| Formula | Functional | Remark | Ehrlich-Schwoebel barrier by exchange (descent saddle less terrace saddle) [eV] |
|---|---|---|---|
| single Ru adatom at a B step (with a triangular microfacet) of fcc Co(111) | RPBE | the same calculation in r2SCAN+rVV10 missed its lab check on barriers | 0.110 |